Calculated properties

Formula & System & Theory & Remark & +1/-1 trap level above the valence band edge of amorphous ZrO$_{2}$ [eV] \\
\hline
extra H atom at an interstitial site near the amorphous ZrO$_{2}$/amorphous Al$_{2}$O$_{3}$ interface & d = 0.3 Å from interface 2 into a-Al$_{2}$O$_{3}$, bonding: 1 O (q = +1), 2 Zr (q = -1) & DFT (r2SCAN) & one site in one model; the same calculation in HSE06 missed its lab check & 2.76 \\